Simulation summary

Formula & Case & Theory & Remark & Result \\
\hline
amorphous 2:3:1 indium-gallium-zinc oxide & In atom (bonded to 6 O at 2.08 to 2.30 Å), defect-free, melt-quenched sample 5 & r2SCAN with semicore states & such values missed their lab check, which had only other elements; a learned potential made the glass; the sign means little, as η is near 1 & ¹¹⁵In C_Q -269 MHz \\
amorphous In-Zn oxide (In:Zn = 5:1) & In atom (bonded to 5 O at 2.09 to 2.22 Å) (the lower in coupling of 2 such), defect-free, quenched sample 6 & LAK on r2SCAN geometries & such values missed their lab check, which had only other elements; a learned potential made the glass & ¹¹⁵In C_Q 129 MHz \\
amorphous In-Ga-Zn oxide (In:Ga:Zn = 3:2:1) & In atom (bonded to 6 O at 2.10 to 2.63 Å), defect-free, quenched sample 3 & LAK on r2SCAN geometries & such values missed their lab check, which had only other elements; a learned potential made the glass & ¹¹⁵In C_Q 263 MHz \\
amorphous oxide of In and Zn in the atomic ratio 2:1 & In atom (bonded to 5 O at 2.06 to 2.24 Å), defect-free, melt-quenched sample 3 & LAK on r2SCAN geometries & such values missed their lab check, which had only other elements; a learned potential made the glass; the sign means little, as η is near 1 & ¹¹⁵In C_Q 95 MHz \\
amorphous oxide of In and Ga in the atomic ratio 3:1 & In atom (bonded to 6 O; 3.96 Å from the defect) at interstitial H (charge -1; as H on metal; nearest metals In at 1.8 Å, In at 1.9 Å, In at 3.0 Å, In at 3.1 Å and In at 3.1 Å) & r²SCAN & such values missed their lab check, which had only other elements; a learned potential made the glass; usually not the lowest form at this charge & ¹¹⁵In C_Q 145 MHz; asymmetry ηQ of the quadrupole coupling tensor 0.37 \\
amorphous 2:1:3 indium-gallium-zinc oxide & In atom (bonded to 5 O; 2.88 Å from the defect) at interstitial H (charge +1; as a hydroxyl; nearest metals Zn at 2.3 Å, Ga at 2.5 Å, Ga at 2.6 Å, In at 2.6 Å and In at 2.9 Å) & r²SCAN & such values missed their lab check, which had only other elements; a learned potential made the glass & ¹¹⁵In C_Q 89 MHz; asymmetry ηQ of the quadrupole coupling tensor 0.19 \\
amorphous In-Zn oxide (In:Zn = 1:2) & In atom (bonded to 6 O; 3.39 Å from the defect) at an O vacancy (charge 0; the missing O was bonded to 2 In and 2 Zn; nearest metals In at 1.8 Å, Zn at 1.8 Å, Zn at 2.5 Å, In at 2.7 Å and Zn at 3.1 Å) & LAK on r2SCAN geometries & such values missed their lab check, which had only other elements; a learned potential made the glass & ¹¹⁵In C_Q 125 MHz \\
amorphous 3:1:1 indium-gallium-zinc oxide & In atom (bonded to 5 O; 2.70 Å from the defect) at an O vacancy holding one H (charge +1; as H on metal; the missing O was bonded to 3 In and 1 Zn; nearest metals In at 2.1 Å, In at 2.2 Å, Zn at 2.6 Å, In at 2.7 Å and Zn at 2.9 Å) & LAK on r2SCAN geometries & such values missed their lab check, which had only other elements; a learned potential made the glass & ¹¹⁵In C_Q -277 MHz \\
amorphous 4:1:1 indium-gallium-zinc oxide & In atom (neighbours O at 2.13, 2.14, 2.14, 2.23 and 2.27 Å; nearest metal Ga at 3.02 Å; 2.33 Å from the defect) at an O vacancy (charge +2; the missing O was bonded to 2 In and 1 Ga; nearest metals In at 2.3 Å, Ga at 2.6 Å, In at 2.8 Å, Zn at 3.0 Å and In at 3.8 Å) & HSE06 on r2SCAN geometries & such values missed their lab check, which had only other elements; a learned potential made the glass & ¹¹⁵In C_Q 327 MHz; asymmetry ηQ of the quadrupole coupling tensor 0.33 \\
amorphous oxide of In and Ga in the atomic ratio 1:1 & In atom (bonded to 5 O; to 6 O without the defect; 2.51 Å from the defect) at an O vacancy (charge +2; the missing O was bonded to 2 In and 2 Ga; nearest metals Ga at 2.0 Å, Ga at 2.1 Å, In at 2.4 Å, In at 2.5 Å and Ga at 3.2 Å) & HSE06 on r2SCAN geometries & such values missed their lab check, which had only other elements; a learned potential made the glass & ¹¹⁵In C_Q 161 MHz \\
amorphous 5:1:3 indium-gallium-zinc oxide & In atom (bonded to 5 O; to 6 O without the defect; 2.29 Å from the defect) at an O vacancy holding one H (charge +1; as H on metal; the missing O was bonded to 1 In, 1 Ga and 1 Zn; nearest metals Ga at 1.7 Å, Zn at 1.8 Å, In at 2.3 Å, Zn at 3.4 Å and In at 3.5 Å) & HSE06 on r2SCAN geometries & such values missed their lab check, which had only other elements; a learned potential made the glass & ¹¹⁵In C_Q 278 MHz \\
amorphous 2:1:1 indium-gallium-zinc oxide & In atom (bonded to 5 O at 2.05 to 2.36 Å), defect-free, melt-quenched sample 8 & LAK on r2SCAN geometries & such values missed their lab check, which had only other elements; a learned potential made the glass & ¹¹⁵In C_Q 183 MHz \\
amorphous oxide of In and Ga in the atomic ratio 2:1 & In atom (bonded to 6 O; 3.62 Å from the defect) at an O vacancy holding one H (charge +1; as H on metal; the missing O was bonded to 4 In; nearest metals In at 2.2 Å, In at 2.2 Å, In at 2.4 Å, In at 2.6 Å and In at 3.6 Å) & LAK on r2SCAN geometries & such values missed their lab check, which had only other elements; a learned potential made the glass & ¹¹⁵In C_Q -158 MHz \\
amorphous 10:1:1 indium-gallium-zinc oxide & In atom (bonded to 6 O at 2.11 to 2.41 Å), defect-free, melt-quenched sample 6 & r2SCAN with semicore states & such values missed their lab check, which had only other elements; a learned potential made the glass & ¹¹⁵In C_Q 360 MHz \\
amorphous oxide of In and Ga in the atomic ratio 1:2 & In atom (bonded to 6 O; to 5 O without the defect; 3.64 Å from the defect) at interstitial H (charge -1; as H on metal; nearest metals Ga at 1.7 Å, In at 1.9 Å, Ga at 3.0 Å, Ga at 3.3 Å and In at 3.3 Å) & LAK on r2SCAN geometries & such values missed their lab check, which had only other elements; a learned potential made the glass; usually not the lowest form at this charge; the sign means little, as η is near 1 & ¹¹⁵In C_Q 125 MHz \\
amorphous 1:2:1 indium-gallium-zinc oxide & In atom (bonded to 6 O; 3.60 Å from the defect) at interstitial H (charge -1; as H on metal; nearest metals In at 1.7 Å, Ga at 2.5 Å, Ga at 3.1 Å, Ga at 3.1 Å and In at 3.2 Å) & LAK on r2SCAN geometries & such values missed their lab check, which had only other elements; a learned potential made the glass; usually not the lowest form at this charge & ¹¹⁵In C_Q 241 MHz \\
In2O3 in the amorphous phase & In atom (bonded to 5 O; 3.37 Å from the defect) at an O vacancy holding one H (charge +1; as H on metal; the missing O was bonded to 4 In; nearest metals In at 1.9 Å, In at 2.2 Å, In at 2.2 Å, In at 2.7 Å and In at 3.4 Å) & LAK on r2SCAN geometries & such values missed their lab check, which had only other elements; a learned potential made the glass & ¹¹⁵In C_Q 325 MHz \\
melt-quenched amorphous InGaZnO4 (quench rate 3 K/ps) & In atom (with a share of the trapped electrons; neighbours O at 2.07, 2.14, 2.20, 2.28 and 2.43 Å; nearest metal In at 2.85 Å; 1.89 Å from the defect) at an O vacancy with one H 2.9 Å away (charge -1; as H on metal; the missing O was bonded to 3 In; the metals nearest to the vacant site are In at 1.9 Å, In at 1.9 Å, In at 2.0 Å, Zn at 2.9 Å and Ga at 3.5 Å) & r²SCAN & such values missed their lab check, which had only other elements; a learned potential made the glass; metals trap two of the electrons, and in HSE06 such forms are almost never as stable as charge +1; includes a lasting rearrangement of the glass; the sign means little, as η is near 1 & ¹¹⁵In C_Q 119 MHz; asymmetry ηQ of the quadrupole coupling tensor 0.93 \\